First-principles data

Crystal; Case; Theory; Remark; Result
gaseous ReCl4⁺; triplet, cation of: rhenium tetrachloride; ωB97X-D3(BJ); -; "ZPE 0.152 eV; lowest normal-mode frequency (harmonic) 98 cm-1; ω_max (harmonic) 483 cm-1"
gaseous TiF4(NCMe); name: (acetonitrile)tetrafluorotitanium; ωB97X-D3(BJ); -; ZPE 1.553 eV
gaseous SbI2; name: antimony diiodide; ωB97X-D3(BJ); -; ZPE 0.032 eV
gaseous Hf(SMe)4⁻; doublet, anion of: tetrakis(methanethiolato)hafnium; ωB97X-D3(BJ); -; ZPE 4.210 eV
gaseous NiCl2(cod)⁺; doublet, rearranged, cation of: dichloro(1,5-cyclooctadiene)nickel; ωB97X-D3(BJ); -; ZPE 5.107 eV
gaseous AsH2(OH)⁻; doublet, anion of: hydroxyarsine; ωB97X-D3(BJ); "more diffuse functions might bind the anion more; the ion is at best metastable"; "ZPE 0.701 eV; lowest normal-mode frequency (harmonic) 89 cm-1; ω_max (harmonic) 3807 cm-1"
gaseous Rh(CO)3⁻; singlet, anion of: tricarbonylrhodium; ωB97X-D3(BJ); -; "ZPE 0.608 eV; lowest normal-mode frequency (harmonic) 23 cm-1; ω_max (harmonic) 2058 cm-1"
gaseous GeMe2(NMe2)⁺; singlet, cation of: (dimethylamido)dimethylgermanium; ωB97X-D3(BJ); -; ZPE 4.289 eV
gaseous BH(NMe2)⁺; singlet, cation of: (dimethylamido)hydridoboron; ωB97X-D3(BJ); -; ZPE 2.582 eV
gaseous GaCl(NEtMe)⁺; singlet, cation of: chloro(ethylmethylamido)gallium; ωB97X-D3(BJ); the ion is at best metastable; ZPE 3.055 eV
gaseous AsH2(iPr); name: isopropylarsine; ωB97X-D3(BJ); -; ZPE 3.008 eV
gaseous SeO2⁻; doublet, anion of: selenium dioxide; ωB97X-D3(BJ); -; ZPE 0.132 eV
gaseous RhH(chd)⁺; doublet, rearranged, cation of: (1,3-cyclohexadiene)hydridorhodium; ωB97X-D3(BJ); -; ZPE 3.730 eV
gaseous CuCl(CNMe)⁻; doublet, anion of: chloro(methyl isocyanide)copper; ωB97X-D3(BJ); -; "ZPE 1.265 eV; lowest normal-mode frequency (harmonic) 39 cm-1; ω_max (harmonic) 3093 cm-1"
gaseous WMe3⁻; triplet, anion of: trimethyltungsten; ωB97X-D3(BJ); -; ZPE 2.767 eV
gaseous Ir(NH2)3⁻; doublet, anion of: triamidoiridium; ωB97X-D3(BJ); -; ZPE 2.042 eV
gaseous NI⁻; quartet, in loosely held pieces, anion of: nitrogen monoiodide; ωB97X-D3(BJ); -; "ZPE 0.006 eV; harm. freq. 103 cm-1"
gaseous LaCl3⁺; doublet, cation of: lanthanum trichloride; ωB97X-D3(BJ); -; ZPE 0.080 eV
gaseous Sn(O)Me2⁻; doublet, anion of: dimethyloxotin; ωB97X-D3(BJ); -; ZPE 1.961 eV
gaseous GaF3(C2H4)⁻; doublet, rearranged, anion of: (ethylene)trifluorogallium; ωB97X-D3(BJ); -; ZPE 1.540 eV
gaseous Co(SiCl3)⁺; quartet, rearranged, cation of: (trichlorosilyl)cobalt; ωB97X-D3(BJ); a ground state's spin is unsure; "ZPE 0.172 eV; lowest normal-mode frequency (harmonic) 72 cm-1; ω_max (harmonic) 682 cm-1"
gaseous Y(SH)3⁻; doublet, anion of: tris(sulfanyl)yttrium; ωB97X-D3(BJ); -; "ZPE 0.666 eV; lowest normal-mode frequency (harmonic) 58 cm-1; ω_max (harmonic) 2720 cm-1"
gaseous Ta(NtBu)F3; name: (tert-butylimido)trifluorotantalum; ωB97X-D3(BJ); -; ZPE 3.641 eV
gaseous Ga(allyl)2⁻; singlet, anion of: bis(allyl)gallium; ωB97X-D3(BJ); -; ZPE 3.740 eV